DFT results

Formula  Symmetry  System  Functional  Remark  Result
GaGeSe  No. 166  n-type carriers  HSE06+SOC  -  Seebeck coefficient (1e+20 cm⁻³ doping, 300 K) -56 μV/K
RbCdAuS₂  No. 54  n-type carriers  r2SCAN+SOC  -  Seebeck coefficient (1e+21 cm⁻³ doping, 300 K) -28 μV/K
Ca₂Bi₂O₅  No. 2  n-type carriers  r2SCAN+SOC  -  Seebeck coefficient (1e+21 cm⁻³ doping, 300 K) -28 μV/K
BaTeSe  Imm2  holes  HSE06+SOC  -  Seebeck coefficient (1e+21 cm⁻³ doping, 300 K) -13 μV/K
Y6Ge3S14  P3  electrons  r2SCAN+SOC  -  Seebeck coefficient (1e+21 cm⁻³ doping, 300 K) -42 μV/K
CaAu₂O₄  No. 88  positive charge carriers (holes)  HSE06+SOC  -  Seebeck coefficient (1e+18 cm⁻³ doping, 300 K) 638 μV/K; Seebeck coefficient (1e+19 cm⁻³ doping, 300 K) 440 μV/K; Seebeck coefficient (1e+20 cm⁻³ doping, 300 K) 248 μV/K; Seebeck coefficient (1e+21 cm⁻³ doping, 300 K) 100 μV/K
Y₄C₇  No. 14  positive charge carriers (holes)  r2SCAN+SOC  The undoped crystal's own electrons and holes change the coefficient by 10 μV/K or more up to 10¹⁹ per cm³ at 900 K, and the second set's often at heavier doping and lower temperature too. Those values hang on the gap, and on giving electrons and holes the same relaxation time. r2SCAN usually makes a gap too narrow. HSE06 gives these bands a gap of 1.19 eV  Seebeck coefficient (1e+21 cm⁻³ doping, 300 K) 53 μV/K
elpasolite Cs₂NaLaCl₆  -  n-type carriers  HSE06+SOC  -  Seebeck coefficient (1e+18 cm⁻³ doping, 300 K) -616 μV/K; Seebeck coefficient (1e+19 cm⁻³ doping, 300 K) -418 μV/K; Seebeck coefficient (1e+20 cm⁻³ doping, 300 K) -230 μV/K; Seebeck coefficient (1e+21 cm⁻³ doping, 300 K) -91 μV/K